[LDA] trigonal ordered AlSe0.5S0.5 (space group #156), (0001) plane strained biaxially by +0.8%: average volume per atom = 22.5 Å^3/atom
[PBE] La2Ni2In (space group Pbam): average volume per atom = 23.0 Å^3/atom
[SevenNet-0 (machine-learned potential)] tetragonal WReO6 (space group #123), (001) plane strained biaxially by +0.75%: strain energy = 3.074 meV/atom, mean in-plane stress σ∥ (positive = tensile) = 4.615 GPa
[PET-OMat-S (machine-learned potential)] LaSn2Ge2 (space group P-3m1): average volume per atom = 27.5 Å^3/atom